amorphous Si2N2O with NH2, OH and NH surface densities of 1.7, 3.4 and 3.4 nm⁻², respectively, etch step (*O)SiF3 + HF(g) → *OH + SiF4(g) (HF breaking the last Si-O back bond; once the site has reacted with 2 HF; the site also has a dative bond to *NH2), at the Si that starts bonded to F at 1.64, F at 1.64, F at 1.67, N at 1.75 and O at 1.77 Å, whose 1.77 Å bond breaks, 1.18 nm² cell by r2SCAN+rVV10 (remark: its edge-sharing tetrahedra may be unusually reactive; one patch of a glass that a learned potential made; one site of one small amorphous model; other bonds change too; the reference surface relaxed to a lower form; the surface is metastable, as it has a lower form) => computed Eg (thin slab with surface states, after the step, any gaseous product desorbed) 4.28 eV
Cu2O(100) with 5.6 bridging OH/nm² (model of native copper oxide), tricarbonyl(trimethylenemethane)ruthenium adsorbed on a full inhibitor layer of 3-hexyne (bound by hexyne + H* → C6H11*; 2.8 per nm²), less one molecule per cell,, 1.43 nm² surface unit cell by rev-vdW-DF2//r2SCAN+rVV10 (remark: not checked against measurements) => energy of molecular adsorption, with negative values meaning bound -0.66 eV
C in Fd-3m, Mn migration by the interstitial mechanism, path: the lowest for long-range travel, charge +1 by HSE06 (remark: a doubtful electronic state; the same calculation in r2SCAN missed its lab check) => lowest principal value of the elastic dipole difference, saddle point minus orientation-averaged ground state (positive = expansive) -15.2 eV, intermediate principal value of the saddle-point elastic dipole tensor relative to the orientation-averaged ground state (positive = expansive) 11.4 eV, largest principal value of the saddle-point elastic dipole tensor relative to the orientationally averaged ground-state dipole tensor (positive for lattice expansion) 17.0 eV
CoSi2 in Fm-3m, Ti migration by the interstitial mechanism by r2SCAN => Bader charge of Ti in the lowest-energy configuration 1.29 e, μ(Ti) in the lowest-energy state 0.0 μB, defect-induced volume change upon relaxation, lowest-energy state 12.2 Å3, shortest Ti–Si interatomic distance in the most stable configuration 2.48 Å, shortest Ti–Co interatomic distance in the most stable configuration 2.61 Å
Rh3Te2 in Cmcm, r2SCAN structure, axes a < c < b by HSE06 => ρλ along the a axis at constant λ 10.4 ×10⁻¹⁶ Ω m², ρ₀λ product along b (constant mean free path approximation) 23.1 ×10⁻¹⁶ Ω m², ρ₀λ product along c (constant mean free path approximation) 22.7 ×10⁻¹⁶ Ω m², ρ0λ from the directionally averaged conductivity in the constant-mean-free-path approximation 16.3 ×10⁻¹⁶ Ω m²
elementary step N2H4* → NH2NH* + H* on NH-covered Ru(0001) with 5.9 preadsorbed NH per nm², 1.02 nm² surface supercell by RPBE//rev-vdW-DF2 (remark: any barrier to entering the layer is left out) => transition-state energy relative to the gas-phase reactant 0.46 eV
an isolated pair of neutral Ge and Lu atoms, lowest electronic state found, relative to the separate atoms by scalar-relativistic r2SCAN (remark: not checked against measurements) => interaction energy ΔE_int at 1.4 Å 28.36 eV, interaction energy ΔE_int at 1.5 Å 17.99 eV, interaction energy ΔE_int at 1.6 Å 11.20 eV, interaction energy ΔE_int at 1.8 Å 3.659 eV, interaction energy ΔE_int at 2 Å 0.315 eV, interaction energy ΔE_int at 2.2 Å -1.519 eV
clean Mo(110), C atom (bonded to O and Mo, and to 3 Mo of the surface; C-O 1.25 Å, C-Mo 2.26 Å, C-surface Mo 2.07 to 2.62 Å) of intact adsorbed Mo(CO)6, adsorbate coverage of 0.89 per nm² by RPBE ΔSCF on r2SCAN+rVV10 geometries (remark: not checked against measurements; partly dissociated, with a bond stretched by over 18%) => C 1s core-level shift (work function of the adsorbate-free surface added) with respect to C bound to O and Mo in gaseous molybdenum hexacarbonyl -3.69 eV
low-density a-InGaZnO4 model with ρ = 5.24 g·cm⁻³, O atom (bonded to 4 In; 2.92 Å from the defect) at an O vacancy (charge +2; the missing O was bonded to 2 In and 1 Ga; nearest metals In at 2.4 Å, Ga at 2.5 Å, In at 2.6 Å, Ga at 3.2 Å and In at 3.4 Å) by r2SCAN (remark: such values missed their lab check; a learned potential made the glass) => ¹⁷O QCC (C_Q) -2.65 MHz, quadrupole asymmetry parameter η 0.80
SiH4 adsorbed on bare monoclinic HfO2(-111), coverage 0.76 per nm², intact by ωB97M-V//r2SCAN+rVV10 (remark: not checked against measurements; at best metastable, as a reacted form is lower in r2SCAN+rVV10) => E_ads (negative for stable adsorption) -0.79 eV
amorphous In-Ga-Zn oxide (In:Ga:Zn = 2:1:3), O atom (bonded to 2 Ga and 1 Zn; 3.90 Å from the defect) at an O vacancy (charge +2; the missing O was bonded to 1 In, 1 Ga and 2 Zn; nearest metals Zn at 2.1 Å, Zn at 2.2 Å, In at 2.4 Å, Ga at 2.5 Å and In at 3.0 Å) by r2SCAN (remark: such values missed their lab check; a learned potential made the glass) => ¹⁷O QCC (C_Q) 4.31 MHz, quadrupole asymmetry parameter η 0.54
the gas-phase dissociative ionization e⁻ + Ti(NH3) → Ti⁺ + NH3 + 2 e⁻ by CCSD(T)//ωB97X-D3(BJ) (remark: not checked against measurements) => thermochemical onset at 0 K 7.71 eV
α-cristobalite SiO2(101) with 4.9 single silanols per nm², etch step (*O)2SiF2 + CF2(g) → (*O)SiF2-CF2-*O (CF2 inserting into the Si-O back bond; once the site has reacted with 1 HF), 1.63 nm² cell by r2SCAN+rVV10 (remark: not checked against measurements) => reactant adsorption energy before reaction (negative means binding) -0.42 eV, reaction energy with the separated reactants as the zero of energy -1.04 eV
amorphous GaZnO_x (Ga/Zn = 1/5), Zn atom (neighbours O at 1.89, 2.00, 2.01 and 2.05 Å; nearest metal Zn at 2.82 Å; 2.89 Å from the defect) at interstitial H (charge 0; as H on metal; nearest metals Zn at 1.8 Å, Zn at 1.8 Å, Zn at 2.7 Å, Zn at 2.9 Å and Zn at 2.9 Å) by r2SCAN (remark: a learned potential made the glass; the isotropic part lacks core polarization; this form is never the stable one in HSE06) => ⁶⁷Zn Fermi contact coupling constant -5.1 MHz, smallest-magnitude ⁶⁷Zn A-tensor principal component -4.6 MHz, intermediate-magnitude principal component of the zinc-67 hyperfine interaction -5.2 MHz, principal value of A(⁶⁷Zn) with the largest magnitude -5.4 MHz
Al3Hf in I4/mmm, nitrogen interstitial defect, Strukturbericht D0_22 by r2SCAN (remark: not checked against measurements) => ΔEf relative to the most stable N site (Al-rich limit set by E_f = 0 for a native defect) 0.00 eV, ΔEf relative to the most stable N site (Hf-rich limit set by E_f = 0 for a native defect) 0.00 eV, E_f − E_f,min for N sites at mid-range chemical potentials 0.00 eV
amorphous In-Ga-Zn oxide (In:Ga:Zn = 10:1:1), In atom (with a share of the trapped electrons; neighbours O at 2.07, 2.13 and 2.13 Å; H at 2.34 Å; nearest metal In at 2.97 Å; 1.66 Å from the defect) at an O vacancy holding one H (charge -1; as H on metal; the missing O was bonded to 3 In and 1 Zn; nearest metals In at 1.7 Å, In at 2.0 Å, In at 2.3 Å, In at 3.5 Å and In at 3.9 Å) by r2SCAN ΔSCF (remark: not checked against measurements; a learned potential made the glass; it may ionize in a larger cell; metals trap two of the electrons, and in HSE06 such forms are almost never as stable as charge +1; without the cell's charged background, about 0.2 eV higher per unit of positive charge) => EB(In 3d) − ⟨EB(In 3d, defect-free film)⟩ -0.25 eV